Simulation summary

r2SCAN predicts that antisite O on the N sublattice adjacent to B on the Si site (O$_\text{N}$–B$_\text{Si}$) in orthorhombic disilicon dinitride oxide [Cmc2$_{1}$] (charge 0) has a net atomic charge from Bader analysis for one O atom 3.6 Å from the center of the defect of -1.64 e. PBEsol gives the band of the bend of GeH bonded to two Ge and Si (2 modes per cell) at the reacting site before the step Si-H* + Hf(NMe2)4 → Si-Hf(NMe2)3* + HNMe2 on Si$_{0.5}$Ge$_{0.5}$(100)-(2×1):H (one H bonded to each dimer atom) (1.2 nm² cell) (remark: not checked against measurements; one random arrangement of the alloy; rough, from few k-points) an IR band intensity per simulation cell (sum over both field directions parallel to the surface) of 990 km/mol. r²SCAN-D4//ωB97X-D3(BJ) predicts that the gas-phase dissociative electron attachment e⁻ + SnCl3(NHtBu) → SnCl3 + NHtBu⁻ (remark: not checked against measurements) has a 0 K thermochemical limit for the reaction of 1.95 eV. r2SCAN predicts that a Mo interstitial defect (Mo$_\text{i}$) in diamond cubic silicon [Fd$\bar{3}$m] (remark: the spin is unsure; a lower state may be missing) has a number of singly occupied orbitals in the +1 charge state of 1, a number of singly occupied orbitals in the 0 charge state of 0.0 and an on-site magnetic moment of Mo in the +1 charge state, integrated over the PAW sphere of 0.40 μB. PBEsol gives tetragonal (P42/nmc) HfO2 with N on 3.12% of the anion sites and compensating vacancies on 1.56% of the O sites (clamped to the polar phase's (111) plane at 0% biaxial strain, in its own lowest orientation, Hf32O61N2 cell) (remark: not checked against measurements; the tetragonal cell is distorted, and is tetragonal only on average) a shortest edge length of the pseudo-cubic unit cell of 5.071 Å, an intermediate pseudocubic lattice parameter of 5.091 Å and a length of the longest pseudocubic cell edge of 5.143 Å. r²SCAN+rVV10 predicts that the reaction Hf-O + H2O → Hf-OH + H-O of one molecule with one Hf-O bond in a-HfO$_{2}$ (at one 2.21 Å bond picked as typical, with the attacked Hf bonded to 6 O, and the leaving O to 4 Hf at angles of 92°, 97° and 121° to the bond) (remark: a learned potential made the glass; other bonds change too; rough, as the saddle's unstable mode wasn't resolved) has a ZPE correction to the TS energy (relative to the gas-phase molecule and the empty glass) of 0.06 eV. PBE0-D3(BJ)//ωB97X-D3(BJ) gives the gas-phase dissociative ionization e⁻ + Fe(C4H6)(CO) → Fe(CO)⁺ + 1,3-C4H6 + 2 e⁻ (ligand: butadiene) (remark: not checked against measurements) a 0 K thermochemical limit for the reaction of 8.98 eV. CCSD(T)//PBE0-D3(BJ) gives the gas-phase reaction Ir(C5Me5)(chd) → Ir(chd) + C5Me5 (chd: 1,3-cyclohexadiene) (remark: not checked against measurements) an enthalpy of bond dissociation at 298 K of 532.0 kJ mol⁻¹.